First-principles data

According to r2SCAN, substitutional gold next to a hydrogen interstitial defect in Si (charge-state-specific ground-state geometry) has a lowest eigenvalue of the elastic dipole tensor in charge state +1, with the Fermi level at the VBM (positive for lattice expansion) of -3.7 eV, a middle eigenvalue of the elastic dipole tensor, charge state +1, E_F at the valence band maximum (positive for lattice expansion) of 3.9 eV and a most positive principal value of the elastic dipole tensor for charge state +1, Fermi level pinned at the VBM (positive for an expansive defect) of 11.5 eV.
At the HSE06-D3(BJ)//r²SCAN+rVV10 level, the etch step (*O)3SiF + HF(g) + NH3(g) → (*O)2SiF2 + *OH + NH3(g) (HF breaking the Si-O back bond, with NH3 as the proton's relay) on amorphous SiO2 surface with 1.4 free OH/nm² (reacting Si: initial d(Si-F) = 1.58 Å, d(Si-O) = 1.62, 1.64, 1.66 Å, 1.66 Å bond broken, 1.45 nm² supercell) (remark: one patch of a glass that a learned potential made; one site of one small amorphous model; the saddle covers only a later part of the step; the surface is metastable, as it has a lower form) shows a computed band gap of the thin slab at the transition state, including surface states of 6.58 eV.
According to HSE06, a sulfur atom occupying a carbon lattice site next to a carbon self-interstitial in 4H-CSi (at the h site of C, total magnetic moment 0 μ_B for q = +2 and 1 μ_B for q = +1) (remark: it has rearranged away from the named sites; the pair isn't bound at some charges; other motions may carry the capture; the carrier changes its orbital on the way; such barriers missed their lab check, and real ones can be far lower) has a non-radiative electron-capture barrier by Marcus theory, starting from charge state +2 of 0.40 eV.
At the HSE06 at r²SCAN's lattice level, an arsenic atom occupying a nitrogen lattice site next to a beryllium interstitial defect in GaN (charge +2, Cs symmetry, local vibrational mode: the 2nd highest of 7) (remark: may lie within the host's longitudinal optical band) shows a harmonic wavenumber of 785 1/cm.
According to r2SCAN, a Ga atom (bonded to 4 O; 3.07 Å from the defect) at interstitial H (charge +1; as a hydroxyl; nearest metals Ga at 2.3 Å, Ga at 2.5 Å, Zn at 2.6 Å, Ga at 2.6 Å and Zn at 3.1 Å) in Ga-Zn-O in the amorphous phase (Ga:Zn at. ratio 5:1) (remark: not checked against measurements; a learned potential made the glass; without the cell's charged background, about 0.2 eV higher per unit of positive charge; with the core hole its sign may differ) has an initial-state Ga 1s core-level binding energy shift relative to the Ga average in the defect-free film of 0.26 eV and a Ga 1s binding energy shift in the initial-state approximation, relative to the same atom without the defect of 0.10 eV.
According to harmonic transition-state theory on RPBE//rev-vdW-DF2, *SiCl3CH3 → *SiCl2CH3 + *Cl on Mo5Si3(110) (Si-terminated) has a log10 of the reverse reaction rate per site in s⁻¹ at unit coverages and 300 °C of -0.5 and a log10 of the reactive sticking coefficient at 300 °C of -14.6.
According to PBEsol on r²SCAN geometries, vacancy-mediated scandium diffusion in MoSi2 (I4/mmm) (on the Mo sublattice, in a pair with one Mo vacancy) (remark: not checked against measurements; an upper bound; activation energies built on it missed their lab check) has a migration energy in the (001) plane of 6.09 eV, an upper bound on the migration barrier for three-dimensional diffusion of 8.88 eV and a highest saddle-point energy for solute jumps, relative to the most stable solute–vacancy pair of 3.14 eV.
At the r²SCAN+rVV10//rev-vdW-DF2 level, the reaction N2H4* → 2 NH2* on Ru(0001) precovered with 1.3 hfac per nm² (1.59 nm² cell, hfac: hexafluoroacetylacetonate) (remark: not checked against measurements) shows a reaction energy at infinite separation of the adsorbed species of -1.11 eV.